DFT results

MACE-MPA-0 (machine-learned potential) run on Ag2TaNbO6 (R3), +2% biaxial strain in the (0001) plane, other dimensions held finished: E_strained − E_unstrained = 8.486 meV per atom, average in-plane normal stress (+ tensile, − compressive) = 4.925 GPa